Calculated properties

Q: What does HSE06 on r2SCAN geometries give for an O atom (bonded to 1 In and 2 Zn; to 2 In and 2 Zn without the defect; 2.57 Å from the defect) at an O vacancy (charge +2; the missing O was bonded to 2 In and 1 Ga; nearest metals In at 2.5 Å, In at 2.6 Å, Ga at 2.6 Å, Ga at 3.2 Å and Zn at 3.2 Å) in melt-quenched amorphous InGaZnO4 (quench rate 3 K/ps) (remark: such values missed their lab check; a learned potential made the glass)?
A: The quadrupole coupling C_Q of ¹⁷O is 4.30 MHz.